Calculated properties

Formula  Symmetry  Case  Method  Remark  Result
Ir2PtNiSi4  Pm  under biaxial strain of -3% in the (001) plane  PET-OMat-S (machine-learned potential)  -  energy difference ΔE with respect to the unstrained lattice 27.03 meV per atom; average in-plane stress (σ_xx + σ_yy)/2 (tensile > 0) -10.51 GPa
Al4P3As  Amm2  +1.2% uniaxial strain along [010]  DFT (PBEsol)  doubtful  relative permittivity ε_r (electronic contribution, averaged over directions) 8.605; zero-frequency electronic refractive index (directional average) 2.933